Computed values

- SnSiO4 (space group P-421m): r²SCAN theoretical band gap 2.40 eV